Calculated properties

Calculations on an ordered monolayer of the amine C18H39N (R-NH2 → RNH2*, R = octadecyl) on bare Mo(110) (4.09 molecules per nm², 2 per cell) with BEEF-vdW on rev-vdW-DF2 geometries (remark: not checked against measurements) yield an energy of reaction per attached molecule starting from the unfunctionalised substrate and the gas (negative if downhill) of -1.86 eV and a φ (uncoated substrate) of 4.80 eV.
With optB88-vdW on rev-vdW-DF2 geometries, we obtain for an ordered monolayer of the silanetriol C12H12O3Si (O-H* + R-Si(OH)3 → O-Si(OH)2R* + H2O, R = biphenyl-4-yl) on OH-terminated α-Al2O3(0001) with a bridging OH density of 15.3 nm⁻² (5.11 molecules per nm², 2 per cell) (remark: not checked against measurements; the silanes aren't cross-linked) an energy of reaction per attached molecule starting from the unfunctionalised substrate and the gas (negative if downhill) of -0.09 eV.
With BEEF-vdW on rev-vdW-DF2 geometries, we obtain for an ordered monolayer of the sulfonic acid C8H18O3S (R-SO3H → RSO3* + H*, R = octyl, H* on a surface anion) on bare (001) surface of the monoclinic polymorph of HfO2 (2.53 molecules per nm², 2 per cell) (remark: not checked against measurements; includes a rearrangement of the surface) an energy of reaction per attached molecule starting from the unfunctionalised substrate and the gas (negative if downhill) of -2.95 eV.
With r²SCAN+rVV10 on rev-vdW-DF2 geometries, we obtain for an ordered monolayer of the phosphonic acid C6H7O3P (R-PO(OH)2 → RPO3H* + ½ H2, R = phenyl) on (0001) face of bare ruthenium (3.17 molecules per nm², 1 per cell) (remark: not checked against measurements) an energy of reaction per attached molecule starting from the unfunctionalised substrate and the gas (negative if downhill) of -2.59 eV and a φ (uncoated substrate) of 5.17 eV.
With BEEF-vdW on rev-vdW-DF2 geometries, we obtain for an ordered monolayer of the thiol C12H23F3S (R-SH → RS* + H*, R = 12,12,12-trifluorododecyl, H* on a surface anion) on clean Cu2O(111) (2.15 molecules per nm², 2 per cell) (remark: not checked against measurements; a non-stoichiometric surface may be more stable; includes a rearrangement of the surface) an energy of reaction per attached molecule starting from the unfunctionalised substrate and the gas (negative if downhill) of -2.40 eV.
Calculations on an ordered monolayer of the phosphonic acid C11H25O4P (R-PO(OH)2 → RPO3H* + H*, R = 11-hydroxyundecyl, H* on a surface anion) on bare (001) surface of the monoclinic polymorph of WO3 (3.69 molecules per nm², 2 per cell) with rev-vdW-DF2 (remark: not checked against measurements; protons moved, so the layer isn't quite the equation's product) yield an energy of reaction per attached molecule starting from the unfunctionalised substrate and the gas (negative if downhill) of -2.79 eV and a reaction energy per unit area relative to the uncoated surface and gas-phase molecules (negative = favorable) of -10.3 eV/nm².
With r²SCAN+rVV10 on rev-vdW-DF2 geometries, we obtain for an ordered monolayer of the alkyne C8H6 (R-C≡CH → RCC* + ½ H2, R = phenyl) on (111) face of bare copper (4.55 molecules per nm², 2 per cell) (remark: not checked against measurements) an energy of reaction per attached molecule starting from the unfunctionalised substrate and the gas (negative if downhill) of -1.33 eV and a φ (uncoated substrate) of 4.96 eV.
With optB88-vdW on rev-vdW-DF2 geometries, we obtain for an ordered monolayer of the thiol C4H10S (R-SH → RS* + ½ H2, R = butyl) on (110) face of bare tungsten (3.54 molecules per nm², 1 per cell) (remark: not checked against measurements) an energy of reaction per attached molecule starting from the unfunctionalised substrate and the gas (negative if downhill) of -2.71 eV.